Computed values

At the DFT-PBE level, orthorhombic MnNbS4 (space group Amm2) (biaxial ε_∥ = +0.8%, (100) plane) shows a DOS near E_F (about ±0.4 eV) of 0.437 states/eV per atom and a largest atomic spin magnetic moment of 2.853 μB.

According to rev-vdW-DF2, Sn4S3Se5 (space group P3m1) (on the lattice of Mo4S3Se5) has a DOS near E_F (about ±0.4 eV) of 0.641 states/eV per atom.

At the DFT-PBEsol level, cubic CrPrSe3 (space group Pm-3m) shows a DOS near E_F (about ±0.4 eV) of 1.644 states/eV per atom and a largest atomic spin magnetic moment of 2.669 μB.

According to DFT (r2SCAN), W2C (space group Pbcn) (-2.4% biaxial strain in the (001) plane) has a DOS near E_F (about ±0.4 eV) of 0.429 states/eV per atom, an energy difference ΔE with respect to the unstrained lattice of 29.82 meV atom⁻¹ and a mean in-plane stress σ_∥ (positive = tensile) of -16.57 GPa.

At the DFT (r2SCAN) level, orthorhombic Mo3ReS8 (space group Pmm2) (biaxial ε_∥ = -1%, (010) plane) shows a DOS near E_F (about ±0.4 eV) of 0.222 states/eV per atom.

At the revTPSS level, trigonal Ta3Te8V (space group P3m1) shows a DOS near E_F (about ±0.4 eV) of 0.664 states/eV per atom, an electron spin polarization in an energy window around E_F of -5.56 % and a largest atomic spin magnetic moment of 0.863 μB.

At the DFT (r2SCAN) level, WGeSi (space group C2/m) (-2.4% biaxial strain in the (010) plane) shows a DOS near E_F (about ±0.4 eV) of 0.136 states/eV per atom, an energy difference ΔE with respect to the unstrained lattice of 26.50 meV atom⁻¹ and a mean in-plane stress σ_∥ (positive = tensile) of -12.79 GPa.

According to DFT (r2SCAN), Ti2WVO8 (space group Cmmm) (remark: not the ground state) has a DOS near E_F (about ±0.4 eV) of 0.330 states/eV per atom, an electron spin polarization in an energy window around E_F of 58.97 % and a largest atomic spin magnetic moment of 1.694 μB.

According to DFT (r2SCAN), tetragonal Mo3P (space group I-42m) (biaxial ε_∥ = -2.4%, (001) plane) has a DOS near E_F (about ±0.4 eV) of 0.645 states/eV per atom, an energy difference ΔE with respect to the unstrained lattice of 24.68 meV atom⁻¹ and a mean in-plane stress σ_∥ (positive = tensile) of -11.51 GPa.

According to DFT-PBE, hexagonal NbP2Ta (space group P-6) has a DOS near E_F (about ±0.4 eV) of 0.410 states/eV per atom.

According to DFT (LDA), orthorhombic AuMgP (space group Pnma) has a DOS near E_F (about ±0.4 eV) of 0.171 states/eV per atom.

At the PW91 level, rhombohedral Mo6SbSe8 (space group R-3) (lattice fixed to that of Mo6SbS8) shows a DOS near E_F (about ±0.4 eV) of 0.362 states/eV per atom.

At the DFT (r2SCAN) level, monoclinic CHf3N2 (space group P21/m) (biaxial ε_∥ = +2%, (001) plane) shows a DOS near E_F (about ±0.4 eV) of 0.246 states/eV per atom and a mean in-plane stress σ_∥ (positive = tensile) of 10.64 GPa.

At the DFT-PBE level, orthorhombic CrO8Ta3 (space group Immm) shows a DOS near E_F (about ±0.4 eV) of 0.335 states/eV per atom, an electron spin polarization in an energy window around E_F of -32.17 % and a largest atomic spin magnetic moment of 2.693 μB.

At the revPBE level, tetragonal Cd3HgO4 (space group P4/mmm) (lattice fixed to that of MnCd3O4) shows a DOS near E_F (about ±0.4 eV) of 0.079 states/eV per atom.

According to DFT (LDA), trigonal C4MoSi3 (space group P3m1) (remark: doubtful: the average over energy may be far from the value at the Fermi level itself, and can even change the other way) has a DOS near E_F (about ±0.4 eV) of 0.226 states/eV per atom.

At the DFT-PBE level, Pd (remark: doubtful) shows a DOS near E_F (about ±0.4 eV) of 1.671 states/eV per atom.

According to PBE+D3(BJ), NbW3S6Se2 (space group P3m1) has a DOS near E_F (about ±0.4 eV) of 0.198 states/eV per atom.

At the vdW-DF-C09 level, monoclinic N8Ti7Zr (space group C2/m) (biaxial ε_∥ = -0.5%, (001) plane) shows a DOS near E_F (about ±0.4 eV) of 0.391 states/eV per atom.

At the PBE+D3(BJ) level, trigonal NbReSe8W2 (space group P3m1) (+3% shear deformation between [11-20] and [1-100]) shows a DOS near E_F (about ±0.4 eV) of 0.383 states/eV per atom, an electron spin polarization in an energy window around E_F of 10.26 %, a largest atomic spin magnetic moment of 0.451 μB, an energy difference ΔE with respect to the unstrained lattice of 2.961 meV atom⁻¹ and a shearing stress (τ) of 1.571 GPa.

At the WC level, trigonal CGe2Si2Sn (space group P3m1) ([0001] axis strained uniaxially by -3%) (remark: doubtful) shows a DOS near E_F (about ±0.4 eV) of 0.118 states/eV per atom.

At the DFT (LDA) level, WTi3SSe7 (space group P3m1) (on the lattice of WMo3SSe7) shows a DOS near E_F (about ±0.4 eV) of 0.450 states/eV per atom.

At the PBEsol+D3 level, hexagonal Au4RbTl6 (space group P-6m2) (remark: doubtful) shows a DOS near E_F (about ±0.4 eV) of 0.377 states/eV per atom.

According to DFT-PBEsol, monoclinic C10HfSi8Ta (space group Cm) has a DOS near E_F (about ±0.4 eV) of 0.154 states/eV per atom.

At the DFT-PBE level, Au2CuSn3 (space group P-3m1) (-1% uniaxial strain along [1-100]) shows a DOS near E_F (about ±0.4 eV) of 0.338 states/eV per atom.

At the vdW-DF-cx level, orthorhombic CrFePdPt (space group Pmm2) (+1.12% shear deformation between [001] and [010]) shows a DOS near E_F (about ±0.4 eV) of 0.940 states/eV per atom and a largest atomic spin magnetic moment of 2.874 μB.

According to DFT-PBEsol, hexagonal CoMg2 (space group P6222) has a DOS near E_F (about ±0.4 eV) of 0.651 states/eV per atom, an electron spin polarization in an energy window around E_F of -32.59 % and a largest atomic spin magnetic moment of 1.088 μB.

At the rev-vdW-DF2 level, trigonal Ge11Pb5 (space group P3m1) (biaxial ε_∥ = +3%, (0001) plane) shows a DOS near E_F (about ±0.4 eV) of 0.228 states/eV per atom.

According to PBE+D3(BJ), trigonal MoSe4Sn (space group P-3m1) (under 1 GPa) has a DOS near E_F (about ±0.4 eV) of 0.284 states/eV per atom.

At the revPBE level, tetragonal Co12Nb3Ta (space group P4/mmm) shows a DOS near E_F (about ±0.4 eV) of 1.063 states/eV per atom.

At the DFT-PBEsol level, trigonal Al3As2Ga3N3P (space group P31m) (biaxial ε_∥ = -1.2%, (0001) plane) shows a DOS near E_F (about ±0.4 eV) of 0.127 states/eV per atom, an energy difference ΔE with respect to the unstrained lattice of 3.234 meV atom⁻¹ and a mean in-plane stress σ_∥ (positive = tensile) of -2.424 GPa.

According to LDA (VWN), tetragonal NiO (space group P4/nmm) has a DOS near E_F (about ±0.4 eV) of 0.911 states/eV per atom.